We ran HSE06 hybrid DFT on C adatom on free-standing monolayer 2H-WS2 (remark: the same atoms are lower as another defect; not checked against measurements) and found that its binding energy of the free neutral atom to the sheet (positive if bound) is 1.52 eV. When interstitial Ti inside the layer in free-standing monolayer 2H-WSe2 is calculated with HSE06 hybrid DFT (remark: the same atoms are lower as another defect; not checked against measurements), the binding energy of the free neutral atom to the sheet (positive if bound) is 0.94 eV.